Calculated properties

r²SCAN run on SSc2Si (space group Cmcm, #63) finished: phonon-limited resistivity at 300 K along the best direction in r2SCAN, with any correction for spin-orbit coupling = 27.86 μΩ cm
HSE06 run on Cs2AgF4 (space group Cmce) finished: birefringence at 193 nm on HSE06's bands = 0.218, refractive index at 193 nm on HSE06's bands = 1.47
Boltzmann equation in r2SCAN run on Al6Mg5O14 (space group P2/m, #10), temperature: 300 finished: mean lattice thermal conductivity in r2SCAN at 300 K = 13.0 W/(m K), lattice thermal conductivity in its worst direction at 300 K by the Boltzmann equation in r2SCAN = 9.06 W/(m K), ratio of the best direction's lattice thermal conductivity to the worst's at 300 K by the Boltzmann equation in r2SCAN = 2.22, mean width of the phonons, as a share of their frequency, at 300 K by the Boltzmann equation in r2SCAN = 1.43 %, share of the lattice thermal conductivity that is tunnelling between modes at 300 K by the Boltzmann equation in r2SCAN = 7.97 %
r2SCAN, static, by perturbation theory run on Li2O8PbSrV2 (space group P-4, #81) finished: powder-averaged static d = 5.46 pm/V, largest static d for like polarisations = 7.46 pm/V